Computed values

Crystal  Space group  Case  Functional  Specific surface energy [J m-2]
Nb4Ge3  I-43d  (310) surface  DFT (PBEsol)  1.91
Hg<sub>10</sub>GdLiSe<sub>4</sub>S<sub>8</sub>(101) slab  No. 1  -  r2SCAN+rVV10  0.37